Computed values

Calculations on the (100) surface of Ag2CuSnSe4 [I-42m] (14.2 Å film) with hybrid DFT (HSE06) (remark: doubtful: it includes the strain energy of another functional's geometry) yield a surface energy of 0.47 J m⁻². With optPBE-vdW, we obtain for neutral germanium on the aluminum site in Y3PtAl3Ge2 [No. 189] (27 atoms per supercell, pure elements as reference) (remark: doubtful: it includes the strain energy of another functional's geometry) a formation enthalpy of 0.73 eV.